Simulation summary

compound, symmetry, system, functional, remark, result
Σ33 (714)[11-2] symmetric tilt grain boundary in CsCl-type NiAl, -, -, DFT-r2SCAN, -, minimum Al-Al distance 2.52 Å; nearest-neighbor Al-Ni distance (shortest) 2.29 Å; minimum Ni-Ni distance 2.33 Å
ethylenediamine-mediated aqueous Si–N bond hydrolysis in the Si(NH₂)₃-NHSiH₃ cluster model of SiN_x, -, "3 further explicit waters, etchant at 1 mol/L, associative path", r²SCAN-D4/SMD//B3LYP-D4, this method missed its lab check, "Gibbs free energy of the reactant complex relative to the separated reactants at 25 °C 13.9 kJ mol⁻¹; ΔG_TS1 relative to the sum of the isolated reactants (Si–O bond making, T = 25 °C) 61.9 kJ mol⁻¹; G(first intermediate, adduct) − G(separated reactants) at 25 °C 53.6 kJ mol⁻¹; Gibbs free energy of the second transition state (H transfer) relative to the separated reactants at 25 °C 48.9 kJ mol⁻¹; G(INT2, adduct) − G(separated reactants) at 25 °C 45.7 kJ mol⁻¹; free energy of the third activated complex (H transfer) relative to the sum of the individual reactant free energies at 25 °C 41.5 kJ mol⁻¹"
the gas-phase reaction WI6 + NH3 → WI5(NH2) + HI, -, -, PBE0-D3(BJ), not checked against measurements, reaction enthalpy at 298 K 10.2 kJ mol⁻¹; reaction entropy at 298 K and 1 bar 26 J/(mol K)
F on O's site in amorphous In-Zn oxide (In:Zn = 1:2), -, "at an O site originally bonded to Zn at 1.99 Å, In at 2.17 Å, In at 2.19 Å, In at 2.35 Å", DD-PBE0, a learned potential made the glass; not checked against measurements; one site in one model, "O vacancy filling energy relative to ½F₂ (q = 0 empty, q = +1 filled, EF at the CBM, negative if exothermic) -5.08 eV; O vacancy filling energy relative to ½F₂ (q = +2 empty, q = +1 filled, EF at the CBM, negative if exothermic) -4.66 eV"
3C-SiC, -, substitutional bromine on the carbon site, DFT-r2SCAN, -, "number of singly occupied orbitals in the +3 charge state 0.0; number of singly occupied orbitals in the +2 charge state 1; number of singly occupied orbitals in the +1 charge state 0.0; local magnetic moment on the Br atom in charge state +2, within its PAW sphere 0.01 μ_B"
InP, F-43m, "Te on P's site at the coherent twin boundary on (111), a rotation twin, charge +1", HSE06 on r²SCAN geometries (VASP), not checked against measurements; uncertain by about 0.005 eV from the potential step across the fault, "dopant segregation energy at the site closest to the fault plane, taken from the side of the polar fault with the lower dopant energy, negative values meaning segregation is favored -0.004 eV"
B20 CoSi(001) / about 10 Å of melt-quenched TiN / B20 CoSi(001) junction, -, "the lowest in energy of 3 small samples, listed from the bottom up, close-packed rows parallel", PBEsol + Landauer transport, "the same calculation in r2SCAN missed its lab check on sharp joins of pure metals; a learned potential made the glass; the film is partly ordered; sensitive to the cell, as the crystal has few channels; its magnetic state is unsure", "area-normalized resistance 56.3 fΩ m²; mean electron reflection probability 80.8 %; area-normalised Landauer conductance, G/A 0.01435 ×10¹⁵ S/m²"
pair of neutral Cr and Se atoms in vacuum, -, "lowest electronic state found, spin-unrestricted", scalar-relativistic LDA, unlike r2SCAN's, net number of unpaired electrons at 0.7 Å 0.00; net number of unpaired electrons at 1 Å 0.00; net number of unpaired electrons at 1.1 Å 0.00; net number of unpaired electrons at 1.2 Å 4; net number of unpaired electrons at 1.5 Å 2; net number of unpaired electrons at 1.6 Å 2
monoclinic HfO2, P21/c, "In on Hf's site next to a vacancy of O, charge +2, spin 1/2, on the O site with 3 Hf at a mean 2.08 Å, about C1 symmetry, nucleus: Hf with 7 O at 2.06 to 2.24 Å, 3.38 Å from the atom with the most spin", DD-PBE0 on HSE06 geometries, the isotropic part lacks core polarization, isotropic hyperfine coupling constant of ¹⁷⁷Hf -2.67 MHz; axial hyperfine constant b of hafnium-177 with A∥ = a + 2b -0.11 MHz
polar orthorhombic (Pca21) HfO2 with La on 12.5% of the cation sites and compensating vacancies on 3.12% of the O sites, -, "(001) film at 0% biaxial strain, one quasi-random Hf28La4O62 cell, single domain, axis 1 the long one and 3 along the polarization as counted from fluorite", DFT-PBEsol, not checked against measurements, "d33,f (clamped film, out-of-plane) -1.85 pm/V"
clean W(110), -, "reaction Ru(tmm)(CO)3 → C7H5O3Ru* + H* (by C-H scission; Ru(tmm)(CO)3 = tricarbonyl(trimethylenemethane)ruthenium) at a full inhibitor layer of aniline (bound by aniline → C6H6N* + ½ H2; 2.0 per nm²), less one molecule per cell,, 1.48 nm² cell, gas at 10 Pa", transition-state theory on r²SCAN+rVV10, not checked against measurements; with estimated vibrations, "Arrhenius activation energy for reaction from the adsorbed state (250 °C) 0.37 eV; log10 of the frequency factor for reaction of the adsorbed molecule in s⁻¹ at 250 °C 13.1; log10 of the surface reaction rate constant relative to the adsorbed state, k in s⁻¹, T = 250 °C 9.5; log10 of the backward rate constant (s⁻¹) at 250 °C 3.4; log10 of the reaction probability per surface collision at 250 °C 0.0"
(101) surface of α-cristobalite SiO₂ with a single-silanol density of 4.9 nm⁻², -, "etch step (*O)3GeF + HF(g) → (*O)2GeF2 + *OH (HF breaking the Ge-O back bond; Ge in place of the reacting Si atom), 1.63 nm² cell", HSE06-D3(BJ)//r²SCAN+rVV10, -, "calculated band gap of the thin slab before the reaction step, including surface states 7.53 eV; slab HOMO energy vs. vacuum before the reaction step -9.20 eV; E_LUMO (slab, before reaction, vs. vacuum) -1.67 eV; calculated E_gap (thin slab, incl. surface states, TS) 7.18 eV; calculated bandgap of the thin slab with surface states in the adsorbed-product configuration 7.44 eV"
"O-precovered Ru(0001) (θ = 0.25 ML, hcp hollows, 2×2 structure)", -, "inhibitor layer of aniline (bound by aniline → C6H6N* + ½ H2), 1.76 nm² cell", RPBE//r²SCAN+rVV10, r2SCAN+rVV10 missed its lab check on layers' densities and losses, "θ_sat, until sites run out or further molecules gain over 0.6 eV less than the first 3.4 molecules per nm²"
bromellite (BeO), -, "substitutional fluorine on the oxygen site, charge +1, no free-carrier scattering, averaged over directions", r²SCAN + T-matrix and Boltzmann transport, this method missed its lab check on dopants that give free carriers; the defect's scattering is probably a little low, phonon thermal conductivity at room temperature and a defect density of 1 × 10¹⁷ cm⁻³ 353 W/(m·K); lattice thermal conductivity at room temperature for a defect concentration of 1 × 10¹⁸ cm⁻³ 351 W/(m·K); lattice heat conductivity for 1 × 10¹⁹ defects per cubic centimeter at room temperature 334 W/(m·K); κ_latt(300 K) at a defect concentration of 1×10²⁰ cm⁻³ 237 W/(m·K); κL at room temperature with 1 × 10²¹ defects/cm³ 103 W/(m·K)
scission of CO₂* into CO* and O* on Si-terminated MnP-type RhSi(011) (cell axes ordered b < a < c), -, -, rev-vdW-DF2, this method missed its lab check, reaction barrier measured from the adsorbed reactant 0.64 eV; ETS relative to the gas-phase reactant -0.12 eV
ZnO, -, "substitutional antimony on the zinc site, charge +2, spin 1/2, about C3v symmetry", r²SCAN on HSE06 geometries, this charge is never the stable one, total oxygen spin population 0.71 electrons; total antimony spin population 0.22 electrons; total zinc spin population 0.07 electrons
an isolated pair of neutral As and Hf atoms, -, lowest electronic state found, scalar-relativistic r²SCAN, -, energy of the HOMO with the atoms 1.4 Å apart -4.17 eV; energy of the HOMO with the atoms 1.5 Å apart -4.44 eV; energy of the HOMO with the atoms 1.6 Å apart -4.58 eV; energy of the HOMO with the atoms 1.8 Å apart -4.81 eV; energy of the HOMO with the atoms 2 Å apart -4.84 eV; energy of the HOMO with the atoms 2.2 Å apart -4.90 eV
CoSi₂(153) surface, -, "fluorite structure, unreconstructed, terrace ending in a whole Si-Co-Si layer, vicinal to (111), lowest-energy edge termination in PBEsol at midway chemical potentials, whose least coordinated atom is Si with 5 neighbours, with 1 more Si atom per period than the crystal and its terraces would have", DFT-PBEsol, not checked against measurements, WF 4.90 eV
"In-Ga-Zn oxide (amorphous, 4:1:1 metal atomic ratio)", -, "H atom (neighbours In at 1.95 Å (which has 5 O), In at 1.96 Å (5 O); nearest O at 2.60 and 2.77 Å) at an O vacancy holding one H (charge +1; as H on metal; the missing O was bonded to 3 In and 1 Ga; nearest metals In at 2.2 Å, In at 2.3 Å, Zn at 2.8 Å, In at 2.8 Å and Ga at 3.3 Å)", LAK on r²SCAN geometries, "such values missed their lab check, which had only other elements; a learned potential made the glass", ²H NMR quadrupolar coupling parameter C_Q 0.034 MHz; asymmetry parameter η of the electric field gradient tensor 0.78
low-density a-InGaZnO₄ model with ρ = 4.75 g·cm⁻³, -, "O atom (bonded to 2 In, 1 Ga and 1 Zn; 3.92 Å from the defect) at interstitial H (charge -1; as a hydroxyl; nearest metals In at 2.5 Å, Zn at 2.6 Å, In at 2.8 Å, Zn at 2.8 Å and Zn at 2.8 Å)", LAK on r²SCAN geometries, "such values missed their lab check; a learned potential made the glass; metals trap two of the electrons, and in HSE06 such forms are almost never as stable as charge +1; includes a lasting rearrangement of the glass", electric quadrupole coupling constant C_Q of the O-17 nucleus 2.36 MHz
gas-phase DEA reaction MoF₂Cl₃ + e⁻ → MoFCl₃ + F⁻, -, -, CCSD(T)//ωB97X-D3(BJ), not checked against measurements; some of this molecule's thresholds have a large triples correction, thermodynamic threshold energy at 0 K 0.18 eV
the gas-phase reaction HfCp2F2 → HfCp2F + F, -, -, a collision-limit estimate on r²SCAN-D4//PBE0-D3(BJ), not checked against measurements, "log10(k∞,max/s⁻¹) at 200 °C -49.2; log10(k∞,max/s⁻¹) at 300 °C -37.6; log10(k∞,max/s⁻¹) at 400 °C -29.5"
amorphous Ga-Zn oxide (Ga:Zn = 1:5), -, "Ga atom (with a share of the trapped electrons; neighbours O at 1.82, 1.88 and 1.89 Å; nearest metal Ga at 2.59 Å; 1.58 Å from the defect) at an O vacancy (charge 0; the missing O was bonded to 2 Ga and 1 Zn; nearest metals Ga at 1.4 Å, Ga at 1.6 Å, Zn at 1.7 Å, Zn at 3.3 Å and Zn at 3.4 Å)", LAK ΔSCF on r²SCAN geometries, not checked against measurements; a learned potential made the glass, Ga 2p core-level shift (CLS) from the mean Ga binding energy in the pristine film 0.07 eV
transition state for the gas-phase silylation reaction TiBr₄ + Si₂H₆ → Ti(SiH₃)Br₃ + SiH₃Br, -, singlet path, ωB97X-D3(BJ), -, imaginary-mode wavenumber (magnitude) 210 1/cm; Ti–H distance for the extra bond between the two reactants 2.15 Å; Ti-H Mayer bond order (extra bond between the reactants) 0.20; Ti–Si distance for the extra bond between the two reactants 2.90 Å; Ti-Si Mayer bond order (extra bond between the reactants) 0.26; sum of Hirshfeld atomic charges Σq over the fragment from reactant 1 -0.09 e